DD-r2SCANH run on NaCuSe (Cmme, #67), (001) in-plane biaxial strain of -1% finished: theoretical Eg^dir = 3.748 eV, median ħω of optical transitions = 6.669 eV
HSE06 run on CdF2 (Pnma), +3% biaxial strain in the (010) plane finished: lattice parameter a = 6.023 Å, unit-cell parameter b = 3.549 Å, c = 7.263 Å, crystal density = 6.436 g/cm³, nearest-neighbor distance averaged over all atoms = 2.335 Å, shortest F–neighbor distance in the first coordination shell = 2.329 Å [measured: unstrained CdF2 (fluorite, Fm-3m): density 6.34 g/cm³ (single crystal, 297.65 K)]
HSE06 run on MgPb3S2SeTe (I4mm), +1.6% uniaxial strain along [110], other dimensions held finished: strong-absorption onset (α = 10 μm⁻¹) = 2.062 eV, spectral reflectance at 589 nm = 41.06 %, optical constant n at 589 nm = 4.493, imaginary part of the refractive index at 589 nm = 0.567, optical constant n at 193 nm = 1.357, imaginary part of the refractive index at 193 nm = 1.877
r2SCAN run on IrPt₅ (C2/m, #12), under 16 GPa finished: cell volume per atom = 14.4 Å³/atom
HSE12s run on Ni₃PdSn₃ (Cm, #8) finished: cell volume per atom = 16.3 Å³/atom
WC run on YZnPb (P6₃/mmc, #194), (112̄0) in-plane biaxial strain of -2.25% finished: density of states N(E) averaged over approximately EF ± 0.4 eV = 0.202 states/eV per atom
PBEsol run on HfPd₂O₆ (P3̄1m, #162) finished: shear modulus (VRH average) = 92.32 GPa, VRH-averaged elastic modulus E = 242.8 GPa, elastic stiffness constant C11 = 358.6 GPa, elastic stiffness constant C12 = 178.2 GPa, elastic stiffness constant C13 = 179.3 GPa
MACE-MPA-0 (machine-learned potential) run on TiCuAl (Imma) finished: incompressibility = 121 GPa
r2SCAN run on Bi₂SbS₄ (Imma, #74), uniaxial strain ε = +2% along [100] finished: density of states N(E) averaged over approximately EF ± 0.4 eV = 0.334 states/eV per atom
SevenNet-l3i5 (machine-learned potential) run on Sr₂Au₃AlGe₄ (P4̄m2, #115) finished: cell volume per atom = 22.0 Å³/atom
BEEF-vdW run on W2IrAg (Pmm2), at 4 GPa finished: density of states N(E) averaged over approximately EF ± 0.2 eV = 0.683 states/eV per atom, mean Fermi speed = 3.865 10⁵ m/s
r2SCAN+rVV10 run on Ge₂PbCl₇F (Cm, #8) finished: formation enthalpy = -1.24 eV per atom